Within DFT-PBEsol, a (11-20) slab of trigonal CSi3 (P3m1) (film thickness 8.4 Å) is found to have a surface energy per unit area of 0.73 J m-2.
A (010) slab of orthorhombic ordered PbZr0.5Ti0.5O3 (Amm2) (film thickness 16.0 Å) was studied in BLYP (remark: doubtful: it includes the strain energy of another functional's geometry), where its surface energy per unit area equals 0.54 J m-2.
Within DFT-PBE, a (100) slab of orthorhombic Ni3Ru (Pmmn) (film thickness 4.1 Å) (remark: doubtful: it includes the strain energy of another functional's geometry) is found to have a surface energy per unit area of 2.22 J m-2.
The (11-20) surface of ScVNO (R3m) (7.5 Å film) was studied in DFT-PBEsol (remark: doubtful), where its surface energy per unit area equals 2.25 J m-2.
A (110) slab of tetragonal N4NbTi3 (P4/mmm) (film thickness 10.8 Å) was studied in DFT-PBE, where its surface energy per unit area equals 1.16 J m-2.
Within DFT-PBE, a (110) slab of CsCl-type CoFe (film thickness 8.0 Å) (remark: doubtful: it includes the strain energy of another functional's geometry) is found to have a surface energy per unit area of 2.54 J m-2.
A (111) slab of L12 CuNi3 (film thickness 6.0 Å) was studied in DFT-PBE (remark: doubtful: it includes the strain energy of another functional's geometry), where its surface energy per unit area equals 1.74 J m-2.
The (10-11) surface of LaAu2 (P6/mmm) (13.5 Å film) was studied in DFT-r2SCAN, where its surface energy per unit area equals 0.80 J m-2.
A (11-20) slab of trigonal GePbSn2 (P3m1) (film thickness 6.7 Å) was studied in DFT (LDA) (remark: doubtful: it includes the strain energy of another functional's geometry), where its surface energy per unit area equals 0.57 J m-2.
The (11-20) surface of Cd4HgS5 (R3m) (6.3 Å film) was studied in DFT-PBE, where its surface energy per unit area equals 0.34 J m-2.
Within SevenNet-0 (machine-learned potential), the (010) surface of Al4AsSb3 (Cm) (4.3 Å film) is found to have a surface energy per unit area of 0.37 J m-2.
Within revPBE, a (001) slab of HfGa2-type Al2Ti (film thickness 12.0 Å) (remark: doubtful: it includes the strain energy of another functional's geometry) is found to have a surface energy per unit area of 1.45 J m-2.